Computed values

Formula, Symmetry, Functional, Elastic constant (C11) [GPa], Elastic constant (C12) [GPa], Elastic constant (C13) [GPa], Elastic constant (C22) [GPa], Elastic constant (C23) [GPa], Elastic constant (C33) [GPa]
Sr3Au2Ge2, No. 12, r2SCAN, 75.1, 35.6, 32.9, 77.3, 32.9, 74.1
C16H12K2N4O22U, No. 2, r2SCAN+U, 13.0, 11.7, 14.5, 41.9, 16.9, 68.7